a-SiO2 (4.1 OH/nm²), reaction O-H* + Ru(PhEt)(Et-chd) → O-Ru(PhEt)(Et-chd·H)* (Ru(PhEt)(Et-chd) = (1-ethyl-1,4-cyclohexadiene)(ethylbenzene)ruthenium) at a full inhibitor layer of butylphosphonic acid (bound by BuPO3H2 + OH* → PC4H10O3* + H2O; 3.4 per nm²), less one molecule per cell,, 1.45 nm² supercell, gas pressure 10 Pa; transition-state theory on r2SCAN+rVV10 (remark: not checked against measurements; a spectator ligand has slipped on or left its metal; an unconfirmed saddle; one patch of a glass that a learned potential made; the product can fall back, so it assumes a further step that takes 1 s; the slab has a lower form; with estimated vibrations); log10 of the net rate per site in s⁻¹, ignoring competing reactions (150 °C) -26.8; log10 of the net rate per site in s⁻¹, ignoring competing reactions (250 °C) -24.9; log10 of the net rate per site in s⁻¹, ignoring competing reactions (350 °C) -23.5
amorphous HfO2 with 6.7 OH per nm², reaction O-H* + HfCp2Cl2 → O-Hf(C5H5)2Cl* + HCl (HfCp2Cl2 = dichlorobis(cyclopentadienyl)hafnium) at a full inhibitor layer of bis(dimethylamino)dimethylsilane (bound by SiMe2(NMe2)2 + H* → SiC4H12N* + C2H7N; 1.7 per nm²), less one molecule per cell,, 1.19 nm² cell, gas at 10 Pa; transition-state theory on rev-vdW-DF2//r2SCAN+rVV10 (remark: not checked against measurements; from a constrained structure, not a true saddle; one patch of a glass that a learned potential made; with estimated vibrations); log10 of the net rate per site in s⁻¹, ignoring competing reactions (150 °C) -4.5; log10 of the net rate per site in s⁻¹, ignoring competing reactions (250 °C) -3.7; log10 of the net rate per site in s⁻¹, ignoring competing reactions (350 °C) -3.1
bare (110) face of tungsten, reaction Hf(NMe2)4 → C8H23HfN4* + H* (by C-H scission; Hf(NMe2)4 = tetrakis(dimethylamido)hafnium) at a full inhibitor layer of aniline (bound by aniline → C6H6N* + ½ H2; 2.0 per nm²), 1.48 nm² supercell, gas pressure 10 Pa; transition-state theory on rev-vdW-DF2//r2SCAN+rVV10 (remark: not checked against measurements; assumes that the H is carried off; its electronic state is in doubt; with estimated vibrations); log10 of the net rate per site in s⁻¹, ignoring competing reactions (150 °C) -2.1; log10 of the net rate per site in s⁻¹, ignoring competing reactions (250 °C) -3.0; log10 of the net rate per site in s⁻¹, ignoring competing reactions (350 °C) -3.6
amorphous Si3N4 surface with 4.3 NH2 nm⁻² and 4.3 NH nm⁻², reaction N-H* + HfCp(OMe)3 → N-Hf(C5H5)(OMe)2* + MeOH (HfCp(OMe)3 = (cyclopentadienyl)trimethoxohafnium), 1.16 nm² supercell, gas pressure 10 Pa; transition-state theory on ωB97M-V//r2SCAN+rVV10 (remark: r2SCAN+rVV10 missed its lab check on sticking probabilities; its edge-sharing tetrahedra may be unusually reactive; one patch of a glass that a learned potential made; the slab has a lower form); log10 of the net rate per site in s⁻¹, ignoring competing reactions (150 °C) 1.6; log10 of the net rate per site in s⁻¹, ignoring competing reactions (250 °C) 0.4; log10 of the net rate per site in s⁻¹, ignoring competing reactions (350 °C) -0.5; log10 of the net rate per site in s⁻¹, ignoring competing reactions (450 °C) -1.2
bare (0001) face of ruthenium, reaction [CHO2]* + HfCp(NMe2)3 → NMe2* + [CHO2]Hf(C5H5)(NMe2)2* (HfCp(NMe2)3 = (cyclopentadienyl)tris(dimethylamido)hafnium) at a full inhibitor layer of HCOOH (bound by HCOOH → CHO2* + ½ H2; 7.6 per nm²), less one molecule per cell,, 1.57 nm² supercell, gas pressure 10 Pa; transition-state theory on r2SCAN+rVV10 (remark: not checked against measurements; with estimated vibrations); log10 of the net rate per site in s⁻¹, ignoring competing reactions (150 °C) -21.2; log10 of the net rate per site in s⁻¹, ignoring competing reactions (250 °C) -18.5; log10 of the net rate per site in s⁻¹, ignoring competing reactions (350 °C) -16.6
amorphous Al2O3 with 7.2 OH per nm², reaction Ru(tmm)(CO)3 → Ru(tmm)(CO)2* + CO (Ru(tmm)(CO)3 = tricarbonyl(trimethylenemethane)ruthenium) at a full inhibitor layer of (dimethylamino)trimethylsilane (bound by SiMe3(NMe2) + H* → SiC3H9* + C2H7N; 2.7 per nm²), less one molecule per cell,, 1.11 nm² cell, gas at 10 Pa; transition-state theory on optB88-vdW//r2SCAN+rVV10 (remark: not checked against measurements; one patch of a glass that a learned potential made; the slab has a lower form; with estimated vibrations); log10 of the net rate per site in s⁻¹, ignoring competing reactions (150 °C) -10.3; log10 of the net rate per site in s⁻¹, ignoring competing reactions (250 °C) -8.4; log10 of the net rate per site in s⁻¹, ignoring competing reactions (350 °C) -7.2
TiN(100) (clean surface), reaction [C6H4N3]* + Ru(EtCp)2 → EtCp* + [C6H4N3]Ru(EtCp)* (Ru(EtCp)2 = bis(ethylcyclopentadienyl)ruthenium) at a full inhibitor layer of benzotriazole (bound by benzotriazole → C6H4N3* + ½ H2; 5.0 per nm²), less one molecule per cell,, 1.78 nm² supercell, gas pressure 10 Pa; transition-state theory on r2SCAN+rVV10 (remark: not checked against measurements; from a constrained structure, not a true saddle; the final products' energy is unknown; with estimated vibrations); log10 of the net rate per site in s⁻¹, ignoring competing reactions (150 °C) -103.7; log10 of the net rate per site in s⁻¹, ignoring competing reactions (250 °C) -84.1; log10 of the net rate per site in s⁻¹, ignoring competing reactions (350 °C) -70.7
bare (110) face of molybdenum, reaction Mo(PhEt)2 → C16H19Mo* + H* (by C-H scission; Mo(PhEt)2 = bis(ethylbenzene)molybdenum) at a full inhibitor layer of 3-hexyne (bound by hexyne → C6H9* + ½ H2; 3.3 per nm²), 1.54 nm² supercell, gas pressure 10 Pa; transition-state theory on rev-vdW-DF2//r2SCAN+rVV10 (remark: not checked against measurements; a structure isn't fully relaxed; assumes that the H is carried off; with estimated vibrations); log10 of the net rate per site in s⁻¹, ignoring competing reactions (150 °C) -16.9; log10 of the net rate per site in s⁻¹, ignoring competing reactions (250 °C) -14.1; log10 of the net rate per site in s⁻¹, ignoring competing reactions (350 °C) -12.1
bare (111) face of copper, reaction HfCl4 → HfCl3* + Cl* at a full inhibitor layer of diethyl sulfide (bound by Et2S → C4H9S* + ½ H2; 2.7 per nm²), less one molecule per cell,, 1.48 nm² supercell, gas pressure 10 Pa; transition-state theory on optB88-vdW//r2SCAN+rVV10 (remark: not checked against measurements; the inhibitors move aside, over an unknown barrier; the product can fall back, so it assumes a further step that takes 1 s; with estimated vibrations); log10 of the net rate per site in s⁻¹, ignoring competing reactions (150 °C) -2.1; log10 of the net rate per site in s⁻¹, ignoring competing reactions (250 °C) -3.0; log10 of the net rate per site in s⁻¹, ignoring competing reactions (350 °C) -4.4
bare Si(100) slab with buckled Si–Si dimers in p(2×2) periodicity, reaction GeH4 → GeH3* + H*, 1.18 nm² supercell, gas pressure 10 Pa; transition-state theory on r2SCAN+rVV10 (remark: this method missed its lab check on sticking probabilities; a lower path may exist); log10 of the net rate per site in s⁻¹, ignoring competing reactions (150 °C) 2.8; log10 of the net rate per site in s⁻¹, ignoring competing reactions (250 °C) 2.6; log10 of the net rate per site in s⁻¹, ignoring competing reactions (350 °C) 2.4; log10 of the net rate per site in s⁻¹, ignoring competing reactions (450 °C) 2.4
native copper oxide modeled as Cu2O(100) with 5.6 bridging OH nm⁻², reaction C2H5O* + H2 → EtOH + H* at a full inhibitor layer of ethanol (bound by EtOH + OH* → C2H5O* + H2O; 5.6 per nm²), 1.43 nm² supercell, gas pressure 10 Pa; transition-state theory on rev-vdW-DF2//r2SCAN+rVV10 (remark: r2SCAN+rVV10 missed its lab check on layers' densities and losses); log10 of the net rate per site in s⁻¹, ignoring competing reactions (150 °C) -11.6; log10 of the net rate per site in s⁻¹, ignoring competing reactions (250 °C) -8.9; log10 of the net rate per site in s⁻¹, ignoring competing reactions (350 °C) -7.0; log10 of the net rate per site in s⁻¹, ignoring competing reactions (450 °C) -5.6